DFT results

r²SCAN+rVV10 run on orthorhombic ZnC4N6(001) surface [Pnma], top layer N (out of C2N), then 2 C (out of C2N) and N, from the bulk band edges finished: ionization energy = 7.18 eV
r²SCAN+rVV10 run on monoclinic bismuth sulfide Bi2S3(100) surface [C2/m], top layer S, then S and Bi, from the bulk band edges finished: ionization energy = 5.94 eV